DFT results

r2SCAN run on trigonal Cd₄SSeTe₂ (space group P3m1) finished: density = 5.449 g/cm³, mean distance to the nearest neighbour = 2.680 Å, lattice constant a = 4.448 Å, lattice constant c = 14.51 Å, mean distance from the Cd site to its 4 nearest neighbours = 2.727 Å
PBE run on monoclinic In₄BAl₃N₈ (space group Cm) finished: density = 5.441 g/cm³, mean distance to the nearest neighbour = 1.892 Å, lattice constant a = 22.14 Å, lattice constant b = 3.312 Å, lattice constant c = 5.700 Å, β of the conventional cell = 104.5 °
PBEsol run on monoclinic Mg₂GeSiN₄ (space group Pc) finished: density = 3.806 g/cm³, mean distance to the nearest neighbour = 1.843 Å, lattice constant a = 5.086 Å, lattice constant b = 5.387 Å, lattice constant c = 8.275 Å, β of the conventional cell = 127.8 °
PBE run on trigonal HfTi₂O₆ (space group P3̄m1) finished: density = 6.840 g/cm³, mean distance to the nearest neighbour = 2.069 Å, lattice constant a = 3.514 Å, lattice constant c = 8.405 Å, mean distance from the Ti site to its 8 nearest neighbours = 2.110 Å
PBE+D3(BJ) run on hexagonal AlBAs₂ (space group P6̄m2) finished: density = 3.729 g/cm³, mean distance to the nearest neighbour = 2.197 Å, lattice constant a = 3.805 Å, mean distance from the As site to its 3 nearest neighbours = 2.197 Å
PBE run on tetragonal BaCaSn₂O₆ (space group P4/mmm) finished: density = 6.040 g/cm³, mean distance to the nearest neighbour = 2.219 Å, lattice constant a = 4.127 Å, lattice constant c = 8.246 Å, mean distance from the Sn site to its 6 nearest neighbours = 2.063 Å
PBE+D3(BJ) run on monoclinic bismuth monoselenide (space group P2₁/c) finished: density = 8.072 g/cm³, mean distance to the nearest neighbour = 2.755 Å, lattice constant a = 5.845 Å, lattice constant b = 6.887 Å, lattice constant c = 8.284 Å, β of the conventional cell = 134.7 °; vs experimental value: BiSe (hexagonal, P-3m1): density 8.4 g/cm³
PBEsol run on hexagonal indium nitride (space group P6̄m2) finished: density = 8.256 g/cm³, mean distance to the nearest neighbour = 2.354 Å, lattice constant a = 3.209 Å, lattice constant c = 2.906 Å, shortest distance from In to another atom = 2.354 Å; vs experimental value: InN (wurtzite, P63mc): density 6810 kg/m³ (300 K)
PBE run on cubic aluminum nitride (space group F4̄3m), +1.6% biaxial strain in the (110) plane finished: density = 3.115 g/cm³, mean distance to the nearest neighbour = 1.914 Å, shortest distance from N to its first shell of neighbours = 1.914 Å, longest distance from N to its first shell of neighbours = 1.929 Å, strain normal to the (110) plane = -0.690 %; vs experimental value: unstrained AlN (phase not stated): density 3.26 g/cm³ (298 K, hexagonal)
r2SCAN run on tetragonal NaAgS (space group I4/mmm) finished: density = 3.280 g/cm³, mean distance to the nearest neighbour = 2.481 Å, lattice constant a = 10.99 Å, lattice constant c = 5.461 Å, mean distance from the S site to its 2 nearest neighbours = 2.344 Å
LDA run on trigonal NiCo₅Pd₂ (space group P3m1) finished: density = 10.46 g/cm³, mean distance to the nearest neighbour = 2.426 Å, lattice constant a = 2.532 Å, lattice constant c = 16.18 Å, mean distance from the Ni site to its 12 nearest neighbours = 2.515 Å
LDA run on tetragonal TiHfRu₂N₂ (space group P4mm) finished: density = 10.53 g/cm³, mean distance to the nearest neighbour = 2.076 Å, lattice constant a = 2.990 Å, lattice constant c = 8.055 Å, mean distance from the Hf site to its first shell of neighbours = 2.154 Å